DFT results

1. Al<sub>2</sub>Rh<sub>3</sub>Mn (P4/mmm): DFT-r2SCAN interband ε<sub>2</sub> at 0.5 eV 45, interband ε<sub>2</sub> at 0.75 eV 37, interband ε<sub>2</sub> at 1 eV 34, interband ε<sub>2</sub> at 1.25 eV 28, interband ε<sub>2</sub> at 1.5 eV 24, interband ε<sub>2</sub> at 2 eV 20
2. Pt<sub>3</sub>Rh<sub>2</sub> (I4/mmm): DFT-r2SCAN interband ε<sub>2</sub> at 3 eV 13, interband ε<sub>2</sub> at 5 eV 4.4
3. Y2AuSi (Amm2): DFT-r2SCAN interband ε<sub>2</sub> at 3 eV 8.1, interband ε<sub>2</sub> at 5 eV 10
4. Sc<sub>4</sub>BBr<sub>3</sub>Cl<sub>2</sub> (C2/m): DFT-r2SCAN interband ε<sub>2</sub> at 0.5 eV 5.3, interband ε<sub>2</sub> at 0.75 eV 0.73, interband ε<sub>2</sub> at 1 eV 0.62, interband ε<sub>2</sub> at 1.25 eV 0.60, interband ε<sub>2</sub> at 1.5 eV 2.8, interband ε<sub>2</sub> at 2 eV 6.8
5. CrB-type HfAl (Cmcm): DFT-r2SCAN interband ε<sub>2</sub> at 3 eV 13, interband ε<sub>2</sub> at 5 eV 11
6. Sc8PSe3S3 (R-3m): DFT-r2SCAN interband ε<sub>2</sub> at 3 eV 3.4, interband ε<sub>2</sub> at 5 eV 6.2
7. BiPd<sub>2</sub>Sc (Fm-3m): DFT-r2SCAN interband ε<sub>2</sub> at 3 eV 13, interband ε<sub>2</sub> at 5 eV 9.8
8. RuCo<sub>2</sub>Hf<sub>3</sub> (P4/mmm): DFT-r2SCAN interband ε<sub>2</sub> at 0.5 eV 47, interband ε<sub>2</sub> at 0.75 eV 24, interband ε<sub>2</sub> at 1 eV 17, interband ε<sub>2</sub> at 1.25 eV 15, interband ε<sub>2</sub> at 1.5 eV 16, interband ε<sub>2</sub> at 2 eV 16